First-principles data

Q: What does r2SCAN on HSE06 geometries give for a Pd atom occupying an Al lattice site (Pd_Al) in w-aluminium nitride (charge +2, spin 1/2, about Cs symmetry, nucleus: N with 3 Al at 1.94 to 1.96 Å and 1 Pd at 1.96 Å, 1.96 Å from the atom with the most spin)?
A: The CQ(¹⁴N) is 5.54 MHz and the integrated spin magnetization in the atom's Voronoi volume is 0.055 electrons.